Compound  Case  Theory  Remark  Lower-bound log10 rate selectivity, uptake on nitrided Si over uptake on SiO2, at 150 °C  Lower-bound log10 rate selectivity, uptake on nitrided Si over uptake on SiO2, at 250 °C  Lower-bound log10 rate selectivity, uptake on nitrided Si over uptake on SiO2, at 350 °C  Upper-bound log10 rate selectivity, uptake on nitrided Si over uptake on SiO2, at 150 °C  Upper-bound log10 rate selectivity, uptake on nitrided Si over uptake on SiO2, at 250 °C  Upper-bound log10 rate selectivity, uptake on nitrided Si over uptake on SiO2, at 350 °C
Si(100)-(2×1), with one NH2 and one H on each dimer, and every NH2 on the same side of the row versus amorphous SiO2 with 4.1 OH per nm²  initial uptake of tricarbonyl(trimethylenemethane)ruthenium with no inhibitor, precursor at 10 Pa  transition-state theory on ωB97M-V//r2SCAN+rVV10 (no better than guessing on published processes)  r2SCAN+rVV10 missed its lab check on sticking probabilities; first steps on ideal surfaces, not a film's selectivity; one patch of a glass that a learned potential made; the limits are for a further step that takes 1 s or no time; the reference surface relaxed to a lower form; the slab has a lower form; this approach missed its lab check on selectivity  -10.7  -7.8  -7.1  -8.0  -5.5  -2.5